Calculations on gaseous Ta(OH)2 (name: dihydroxotantalum) with CCSD(T)//ωB97X-D3(BJ) (remark: not checked against measurements) yield a first VDE of the corresponding monoanion of 0.65 eV.

With transition-state theory on r2SCAN+rVV10, we obtain for the reaction SiCl4(g) → SiCl3* + Cl* (dissociative adsorption) at two neighbouring atoms of a step's edge (bare Si and bare Si) on otherwise H-terminated Si(001)-(2×1) with nonrebonded SB steps (4.73 nm² supercell) (remark: this method missed its lab check on barriers; a spin crossing wasn't calculated) a log10(rate/s⁻¹) per free site from the gas at 1 Torr, 400 °C of -3.1, a log10(rate/s⁻¹) per free site from the gas at 1 Torr, 600 °C of -1.9, a log10(rate/s⁻¹) per free site from the gas at 1 Torr, 800 °C of -1.1, a log10(rate/s⁻¹) per free site from the gas at 1 Torr, 1000 °C of -0.5, a log10(k/s⁻¹) from the adsorbed state at 400 °C of 5.3 and a log10(k/s⁻¹) from the adsorbed state at 600 °C of 6.9.

Calculations on a surface In atom (bonded to 3 O; 1.3 Å below the adsorbate-free surface's top heavy atom) beside reacted Si2H6 (split into H3OSi (with O from the slab, with no bond to the surface) and SiH3 (on O)) on pristine surface of amorphous InGaZnO4 (adsorbed at a surface density of 0.86 × 10¹⁴ per cm²) with PBEsol ΔSCF on r2SCAN+rVV10 geometries (remark: its lab check passed, but had no case like this; one small patch, and a learned potential made the glass; its calibration, in a metal, may not carry over; other products may be lower) yield an In 3d5/2 core-electron binding energy (CEBE) from the adsorbate-free substrate's vacuum level on a scale anchored to one measured line of 450.03 eV.

With r2SCAN+rVV10, we obtain for a periodic (110) heterostructure of alternating B1-phase SrO and BaO layers (period: 1 + 1 cation planes, stress: zero, space group: P4mm) (remark: not checked against measurements) an average Sr–ligand bond length of 2.674 Å, a shortest Sr–ligand distance of 2.630 Å, an effective coordination number of Sr of 6, a maximum deviation of strontium from its ideal crystallographic position of 0.03 Å, an average Ba–ligand bond length of 2.676 Å and a shortest Ba–ligand distance of 2.669 Å.

With PBEsol, we obtain for the band of the antisymmetric Ru-N stretch of NH2 bonded to two Ru (one mode per cell) at the reacting site after the step NH3 → NH2* + H* (NH3 dissociates at a bond to H) on adsorbate-free Ru(0001) (1.0 nm² surface cell) (remark: not checked against measurements; the product may have lower forms) an IR intensity per cell with the field normal to the surface of 0.0 km/mol.

Calculations on one NO molecule in organosilicate glass (SiCOH) with CH3/Si = 1/3 (Si30C10O55H30 model) (one cell, at the bottleneck, ring composition Si12O12, d(center–nearest atom, pristine glass) = 1.24 Å, contact d_min = 2.21 Å (O···H)) with r2SCAN on r2SCAN+rVV10 geometries (remark: not checked against measurements; the glass is a bond-switching model; the search can miss sites where the gas takes an electron or reacts; the top is approximate, as no saddle converged) yield an E_TS − E_gas for permeation (TS: highest point of the easiest path through the glass, gas: free-gas reference state) of 0.59 eV and an energy barrier for diffusion along the easiest path through the glass (highest point minus lowest-energy site) of 0.69 eV.

Calculations on the first transition state in the aqueous cleavage of the Si-Si bond of Si(SiH3)2(OH)-SiH3 (a cluster model of silicon) by OH⁻ (3 further explicit waters, etchant at 1 mol/L, associative path; at this point: Si-O forms and H transfer) with ωB97M-V/SMD//B3LYP-D4 yield a Si-Si WBO (bond to leaving group) of 0.96, an IAO charge on the central Si atom of 0.52 e, an IAO charge q(Si) of the leaving atom of 0.37 e and a Wiberg index of the developing Si···O bond of 0.09.

Calculations on a 4-atom Sn cluster on α-cristobalite SiO2(101) with 4.9 F per nm² (lowest form found, unreacted with the surface) with r2SCAN+rVV10 (remark: this method missed its lab check; the flat form isn't level) yield an island binding energy per atom with respect to well-separated adatoms (> 0 if bound) of 2.09 eV, an E_(N−1) + E_1 − E_N (adsorbed clusters and isolated adatom) of 3.23 eV, an average binding energy per atom of the supported cluster, free-atom reference (positive = bound) of 2.38 eV and a binding energy relative to separate adsorbed clusters of 2 and 2 atoms (positive if bound) of 3.84 eV.

With HSE06 on r2SCAN geometries, we obtain for an O atom (bonded to 2 In and 1 Zn; 3.19 Å from the defect) at an O vacancy holding one H (charge +1; as H on metal; the missing O was bonded to 1 Ga and 3 Zn; nearest metals Ga at 1.7 Å, Zn at 2.1 Å, Zn at 2.4 Å, Zn at 2.8 Å and Zn at 3.3 Å) in non-crystalline In–Ga–Zn oxide with [In]:[Ga]:[Zn] = 1:3:6 (remark: such values missed their lab check; a learned potential made the glass) a ¹⁷O C_Q of 6.20 MHz.

Calculations on V_O near an interface of HfO2/SiO2/Si(110) (amorphous HfO2 side of the first SiO2/HfO2 boundary, interface 2, depth 2.9 Å, site coordinated to 4 Hf) with r²SCAN (remark: one site in one model; one charge is only metastable; the glass itself may hold the carrier; a nearby site is lower; a lower state of another sort isn't counted; the same calculation in HSE06 missed its lab check) yield a thermodynamic transition level ε(+1/0) relative to the Si valence band maximum of 0.84 eV.

Calculations on an O atom (bonded to 3 In and 1 Zn; 3.75 Å from the defect) at interstitial H (charge -1; as a hydroxyl; nearest metals In at 2.7 Å, In at 2.8 Å, In at 2.8 Å, In at 2.8 Å and In at 2.9 Å) in amorphous In-Zn-O with In:Zn = 5:1 with HSE06 on r2SCAN geometries (remark: such values missed their lab check; a learned potential made the glass; metals trap two of the electrons, and in HSE06 such forms are almost never as stable as charge +1; includes a lasting rearrangement of the glass; the sign means little, as η is near 1) yield a ¹⁷O C_Q of 3.56 MHz.

With rev-vdW-DF2, we obtain for CH3CN on the Al/Ni-terminated (110) surface of NiAl (remark: this method missed its lab check) an adsorption energy (negative values indicate binding) of -1.11 eV and an E_form (ref. CH4(g), NH3(g), H2(g)) of 2.29 eV.